Calculated properties

With MACE-MPA-0 (machine-learned potential), we obtain for Nb$_{2}$Co$_{2}$In in P4/mbm a mean atomic volume of 15.4 Å^3/atom.